Simulation summary

According to r2SCAN, tetragonal Sm2Pd2Pb [P4/mbm] has a density ρ of 10.24 g/cm3, an energy relative to competing phases of -41 meV atom⁻¹ and an electronic density of states at the Fermi level N(EF) of 0.55 per eV per atom. At the r²SCAN+rVV10 level, orthorhombic potassium thioantimonate shows a density ρ of 2.69 g/cm3, an energy relative to competing phases of -42 meV atom⁻¹ and a cohesion energy of 3.31 eV atom⁻¹. According to r²SCAN+rVV10, triclinic In2O(PO4) [P-1] has a density ρ of 5.72 g/cm3, an energy relative to competing phases of -21 meV atom⁻¹ and a cohesion energy of 5.04 eV atom⁻¹. According to PBEsol, LiHf2Os3Si3 [Amm2] has a density ρ of 12.82 g/cm3 and an electronic density of states at the Fermi level N(EF) of 0.21 per eV per atom. At the r²SCAN+rVV10 level, PbCdCl6 [P312] shows a density ρ of 4.01 g/cm3, an energy relative to competing phases of 47 meV atom⁻¹ and a cohesion energy of 2.63 eV atom⁻¹. According to r2SCAN, orthorhombic Ca3Cu2Si2 [Imm2] has a density ρ of 3.19 g/cm3, a cohesion energy of 3.73 eV atom⁻¹ and an electronic density of states at the Fermi level N(EF) of 0.45 per eV per atom. At the r2SCAN level, hexagonal RuB2S3 [P6322] shows a density ρ of 4.53 g/cm3, a cohesion energy of 4.92 eV atom⁻¹ and an electronic density of states at the Fermi level N(EF) of 0.106 per eV per atom. At the r2SCAN level, hexagonal rhodium monotelluride (RhTe) [P63/mmc] shows a density ρ of 9.58 g/cm3, a cohesion energy of 4.20 eV atom⁻¹ and an electronic density of states at the Fermi level N(EF) of 0.58 per eV per atom. According to r²SCAN+rVV10, trigonal Th3BS [P3m1] has a density ρ of 9.61 g/cm3, an energy relative to competing phases of 192 meV atom⁻¹, a cohesion energy of 6.54 eV atom⁻¹ and an electronic density of states at the Fermi level N(EF) of 0.68 per eV per atom. According to r²SCAN+rVV10, NaTl2ScF6 [Fm-3m] has a density ρ of 6.37 g/cm3, an energy relative to competing phases of -42 meV atom⁻¹ and a cohesion energy of 4.68 eV atom⁻¹. According to PBEsol, tetragonal SmNiGe [P4/nmm] has a density ρ of 8.34 g/cm3 and an electronic density of states at the Fermi level N(EF) of 1.10 per eV per atom. According to r2SCAN, orthorhombic SrAlB3O7 [Cmme] has a density ρ of 4.07 g/cm3, an energy relative to competing phases of -12 meV atom⁻¹ and a cohesion energy of 6.62 eV atom⁻¹. According to r²SCAN+rVV10, tetragonal CaBeSi [P4/nmm] has a density ρ of 2.37 g/cm3, an energy relative to competing phases of 76 meV atom⁻¹, a cohesion energy of 4.00 eV atom⁻¹ and an electronic density of states at the Fermi level N(EF) of 0.10 per eV per atom. At the r2SCAN level, orthorhombic Sr2Y2RhPd3 [Pmm2] shows a density ρ of 6.58 g/cm3, an energy relative to competing phases of 36 meV atom⁻¹, a cohesion energy of 4.41 eV atom⁻¹ and an electronic density of states at the Fermi level N(EF) of 0.39 per eV per atom. At the r2SCAN level, monoclinic Nb2SnSb3 [Cm] shows a density ρ of 8.07 g/cm3, an energy relative to competing phases of 37 meV atom⁻¹, a cohesion energy of 4.20 eV atom⁻¹ and an electronic density of states at the Fermi level N(EF) of 0.41 per eV per atom. According to r2SCAN, tetragonal Dy3Y2Pd2Pb [I-42m] has a density ρ of 8.69 g/cm3, an energy relative to competing phases of 31 meV atom⁻¹ and an electronic density of states at the Fermi level N(EF) of 0.87 per eV per atom. According to PBE, antiperovskite La3InN [Pm-3m] has a density ρ of 6.66 g/cm3, a cohesion energy of 4.93 eV atom⁻¹ and an electronic density of states at the Fermi level N(EF) of 0.52 per eV per atom. Measurements on it find a density of 6.821 g/cm³ (cubic, calculated from X-ray lattice parameter). At the r2SCAN level, PdRhTe2 [P-3m1] shows a density ρ of 9.20 g/cm3, an energy relative to competing phases of 52 meV atom⁻¹, a cohesion energy of 3.88 eV atom⁻¹ and an electronic density of states at the Fermi level N(EF) of 0.54 per eV per atom. According to r2SCAN, monoclinic KSbO2 [C2/c] has a density ρ of 4.25 g/cm3, an energy relative to competing phases of -37 meV atom⁻¹ and a cohesion energy of 3.92 eV atom⁻¹. At the r²SCAN+rVV10 level, orthorhombic Lu3SbSe6 [Fdd2] shows a density ρ of 6.82 g/cm3, an energy relative to competing phases of 23 meV atom⁻¹ and a cohesion energy of 4.90 eV atom⁻¹. At the r2SCAN level, marcasite-type iron diphosphide shows a density ρ of 5.19 g/cm3, an energy relative to competing phases of -37 meV atom⁻¹ and a cohesion energy of 4.25 eV atom⁻¹. As measured, FeP2 (Pnnm) has a density of 5.107 g/cm³ (loellingite, 298 K). At the r2SCAN level, orthorhombic ErOsSi [Pnma] shows a density ρ of 12.22 g/cm3, an energy relative to competing phases of 9 meV atom⁻¹ and an electronic density of states at the Fermi level N(EF) of 0.82 per eV per atom. At the r2SCAN level, SmPtCu4 [F-43m] shows a density ρ of 11.38 g/cm3, an energy relative to competing phases of 52 meV atom⁻¹ and an electronic density of states at the Fermi level N(EF) of 0.61 per eV per atom. According to PBEsol, CeTh2O6 [P-3m1] has a density ρ of 9.28 g/cm3. According to r2SCAN, CsCl-type HfCo has a density ρ of 12.39 g/cm3, a cohesion energy of 5.96 eV atom⁻¹ and an electronic density of states at the Fermi level N(EF) of 0.38 per eV per atom. At the r2SCAN level, tetragonal LaIrGa [P4/nmm] shows a density ρ of 9.82 g/cm3, an energy relative to competing phases of 53 meV atom⁻¹, a cohesion energy of 5.43 eV atom⁻¹ and an electronic density of states at the Fermi level N(EF) of 0.74 per eV per atom. At the optB88-vdW level, rhombohedral Al2SeS [R3m] shows a density ρ of 2.89 g/cm3. At the r2SCAN level, rhombohedral BaYS2 [R-3m] shows a density ρ of 4.62 g/cm3, an energy relative to competing phases of 51 meV atom⁻¹, a cohesion energy of 5.31 eV atom⁻¹ and an electronic density of states at the Fermi level N(EF) of 0.31 per eV per atom. According to r²SCAN+rVV10, hexagonal NaNbSeS [P63mc] has a density ρ of 5.01 g/cm3, an energy relative to competing phases of 14 meV atom⁻¹ and a cohesion energy of 4.73 eV atom⁻¹. At the r²SCAN+U level, tetragonal Ba2FeSnO6 [I4/mmm] shows a density ρ of 6.78 g/cm3, an energy relative to competing phases of 56 meV atom⁻¹ and an electronic density of states at the Fermi level N(EF) of 0.05 per eV per atom. At the r²SCAN+rVV10 level, trigonal Na2B3N3S [P321] shows a density ρ of 2.01 g/cm3, an energy relative to competing phases of 76 meV atom⁻¹ and a cohesion energy of 5.58 eV atom⁻¹. According to r2SCAN, Rb2CF6 [I-42m] has a density ρ of 3.08 g/cm3, an energy relative to competing phases of 42 meV atom⁻¹ and a cohesion energy of 3.95 eV atom⁻¹.